{"formula": "Pt2AuAl", "sg": "P4/mmm", "xc": "PBEsol", "lowest optical phonon frequency at Γ (imaginary shown as negative) [cm^-1]": 96.98}
{"formula": "argon", "sg": "Pm-3n", "xc": "rVV10", "lowest optical phonon frequency at Γ (imaginary shown as negative) [cm^-1]": 17.59}
{"formula": "F6HgInMo", "sg": "P312", "case": "on the lattice of MoZnInF6", "xc": "r2SCAN", "lowest optical phonon frequency at Γ (imaginary shown as negative) [cm^-1]": -51.16}
{"formula": "BaBi4Cs4Sr3", "sg": "I-42m", "case": "+1.6% biaxial strain in the (001) plane, other dimensions held", "xc": "PBEsol", "lowest optical phonon frequency at Γ (imaginary shown as negative) [cm^-1]": 22.09}